First-principles data

formula; theory; remark; bond dissociation energy at 0 K [eV]
gas-phase dissociation Ge(OH)(OiPr) → Ge(OiPr) + OH; PBE0-D3(BJ)//ωB97X-D3(BJ); not checked against measurements; 4.38
gas-phase dissociation AlMe(OH)2 → Al(OH)2 + CH3; B2GP-PLYP-D3(BJ)//ωB97X-D3(BJ); not checked against measurements; 3.52